DFT results

crystal; space group; case; functional; remark; result
Ag5Al7; Cmmm; Al-site Sn (next to 7 Ag and 5 Al), Sn doping level: 14.3%; GGA-PBEsol; -; density of states within about 0.4 eV of the Fermi level 0.293 states/eV per atom
Sr3Pd3GaSn2; Amm2; -; r²SCAN+SOC; doubtful; density of states within about 0.4 eV of the Fermi level 0.419 states/eV per atom
ZrV2SnSe8; P2/m; vanadium-site Hf (site 1 of 2), substituted fraction x = 1/4; r²SCAN+D3(BJ); -; "density of states within about 0.4 eV of the Fermi level 0.414 states/eV per atom; spin polarisation near the Fermi level 58.55 %; net spin moment of the cell 3.073 μB; largest spin moment on one atom 1.584 μB"
NbMoSi2C4; P3m1; Mo-site In, substituted fraction x = 1/4; r²SCAN+SOC; doubtful: the average over energy may be far from the value at the Fermi level itself, and can even change the other way; density of states within about 0.4 eV of the Fermi level 0.403 states/eV per atom
SrLaPt2P2; P63/mmc; -; GGA-PBEsol; -; density of states within about 0.4 eV of the Fermi level 0.364 states/eV per atom
Ca2Pt3AlGe4; P-4m2; neutral Pt-on-Ge antisite defect (site 3 of 3), 30 atoms per supercell; r²SCAN; -; density of states within about 0.4 eV of the Fermi level 0.408 states/eV per atom
TiAlN; I-4m2; Ti-site Cr, substituted fraction x = 1/10; DFT-LDA; -; "density of states within about 0.4 eV of the Fermi level 0.576 states/eV per atom; net spin moment of the cell 0.000 μB; largest spin moment on one atom 0.000 μB"
VRh6Ga; P4/mmm; neutral missing Rh atom (next to 8 Rh and 4 V), 32 atoms per supercell; HISS; -; density of states within about 0.4 eV of the Fermi level 0.462 states/eV per atom
SnGe11; C222; -; r²SCAN+SOC; -; density of states within about 0.4 eV of the Fermi level 0.027 states/eV per atom
A15 V3Al; -; Al-site Mo, Mo doping level: 12.5%; r²SCAN; -; "density of states within about 0.4 eV of the Fermi level 1.207 states/eV per atom; spin polarisation near the Fermi level -7.60 %; net spin moment of the cell 8.538 μB; largest spin moment on one atom 0.323 μB"
HfZr3WC5; R3m; neutral Hf-on-Zr antisite defect (site 2 of 3), 30 atoms per supercell; v2-sregTM; doubtful: the cells may differ in a second way, such as a distortion that only some of them made, so their differences needn't come from the stated change; density of states within about 0.4 eV of the Fermi level 0.206 states/eV per atom
HfCo4Ag; F-43m; Ag-site Pb, substituted fraction x = 1/4; r²SCAN+rVV10; -; "density of states within about 0.4 eV of the Fermi level 0.831 states/eV per atom; spin polarisation near the Fermi level -52.12 %; net spin moment of the cell 23.8 μB; largest spin moment on one atom 1.762 μB"
Au2CuSnTe4; I-42m; -; GGA-PBEsol; -; density of states within about 0.4 eV of the Fermi level 0.408 states/eV per atom
Sc5S6; C2/m; Sc-site In (site 3 of 3), substituted fraction x = 1/15; GAM; -; density of states within about 0.4 eV of the Fermi level 0.458 states/eV per atom
Pt5Se8Te2; P-3m1; P substituting for Se (site 3 of 4), 1 in 24; rVV10; -; density of states within about 0.4 eV of the Fermi level 0.339 states/eV per atom
hexagonal magnesium diboride; -; Mg-site Bi, Bi doping level: 12.5%; HSE; -; density of states within about 0.4 eV of the Fermi level 0.172 states/eV per atom